The point defect N_{O} (3-fold site) in polar orthorhombic zirconium(IV) oxide (12.5% N substitution) was studied in LDA, where its net spin magnetic moment per cell equals 1 μB and its largest atomic spin magnetic moment equals 0.587 μB.

The neutral point defect Al_{i} in monoclinic ordered In0.2Al0.8P [Cm] (supercell of 30 atoms) was studied in LDA (remark: doubtful), where its net spin magnetic moment per cell equals 0.000 μB and its largest atomic spin magnetic moment equals 0.000 μB.

The point defect Nb_{Zr} in cubic calcium zirconium trioxide [Pm-3m] (25% Nb substitution) was studied in r2SCAN (remark: doubtful: the moment doesn't fit the electron count, so bands are partly filled on this k-mesh), where its net spin magnetic moment per cell equals 0.718 μB and its largest atomic spin magnetic moment equals 0.356 μB.

Within PBE, Cd substituting for Ga in Heusler Co2MnGa [Fm-3m] (1 in 8) is found to have a net spin magnetic moment per cell of 32.48 μB and a largest atomic spin magnetic moment of 2.846 μB.

The point defect Ir_{Ru} in marcasite-type ruthenium diarsenide (site fraction 1/8) was studied in r2SCAN+rVV10 (remark: doubtful), where its net spin magnetic moment per cell equals 0.483 μB and its largest atomic spin magnetic moment equals 0.125 μB.

Within r2SCAN, a neutral La-on-Hf antisite in KLaHf2O6 [I-42m] (40-atom cell) is found to have a net spin magnetic moment per cell of 1 μB and a largest atomic spin magnetic moment of 0.088 μB.

The neutral point defect v_{W} in hexagonal MoWS2Se2 [P-6m2] (supercell of 24 atoms) was studied in LDA (remark: doubtful), where its net spin magnetic moment per cell equals 0.000 μB.

Within PBEsol, the point defect Ga_{Fe} (site 1 of 2) in orthorhombic NiFe3O4 [Pmmm] (biaxially strained by +1% in the (001) plane ({110} in cubic notation), 8.33% replaced by gallium) is found to have a net spin magnetic moment per cell of 47.92 μB and a largest atomic spin magnetic moment of 3.641 μB.

Within PBE, the neutral point defect Ga_{i} in trigonal GaIn2N3 [P3m1] (supercell of 36 atoms) (remark: doubtful: the moment doesn't fit the electron count, so bands are partly filled on this k-mesh) is found to have a net spin magnetic moment per cell of 0.752 μB and a largest atomic spin magnetic moment of 0.094 μB.

Within LDA (VWN), the point defect N_{O} (site 1 of 3) in rhombohedral AlInO3 [R3m] (16.7% N substitution) is found to have a net spin magnetic moment per cell of 1 μB and a largest atomic spin magnetic moment of 0.640 μB.

The neutral point defect v_{N} (next to 3 Ge) in rhombohedral ordered Ge1.5Si1.5N4 [R3] (supercell of 28 atoms) was studied in vdW-DF-cx, where its net spin magnetic moment per cell equals 0.932 μB and its largest atomic spin magnetic moment equals 0.114 μB.

Within LDA, a neutral O interstitial in MnGeO3 [R3c] (40-atom cell) is found to have a net spin magnetic moment per cell of 0.070 μB and a largest atomic spin magnetic moment of 4.716 μB.

Within PBE, a neutral Al vacancy (site 1 of 4) in InAl4P3As2 [R3m] (40-atom cell) (remark: doubtful: the moment doesn't fit the electron count, so bands are partly filled on this k-mesh) is found to have a net spin magnetic moment per cell of 1.223 μB and a largest atomic spin magnetic moment of 0.127 μB.

Within PBEsol, Sb substituting for Ti in BaSrHfTiO6 [I-4] (1 in 4) (remark: doubtful: the moment doesn't fit the electron count, so bands are partly filled on this k-mesh) is found to have a net spin magnetic moment per cell of 0.554 μB and a largest atomic spin magnetic moment of 0.213 μB.

The neutral point defect v_{Ge} (site 1 of 3) in monoclinic ordered Ge0.375Si0.625 [Pm] (supercell of 32 atoms) was studied in PW91 (remark: doubtful), where its net spin magnetic moment per cell equals 0.333 μB and its largest atomic spin magnetic moment equals 0.108 μB.

Within r2SCAN, the neutral point defect H_{i} in tetragonal ordered Hf0.75Ti0.25O2 [I-42m] (supercell of 24 atoms) is found to have a net spin magnetic moment per cell of 1 μB and a largest atomic spin magnetic moment of 0.597 μB.